formula  symmetry  method  result  lab value
Zn3WN4  P-43m  HSE06 hybrid DFT  calculated lowest direct bandgap 3.61 eV  -
silver(I) telluride  Pbcm  HSE06 hybrid DFT  calculated lowest direct bandgap 1.46 eV; calculated band gap including spin-orbit coupling 1.17 eV; volumetric mass density 6.61 g/cc; formation energy ΔE_cp relative to the most competing phases 19 meV atom⁻¹  Ag2Te (P21/c): band gap = 0.01 eV; Ag2Te (α, monoclinic, P21/c): density = 8.41 g/cm³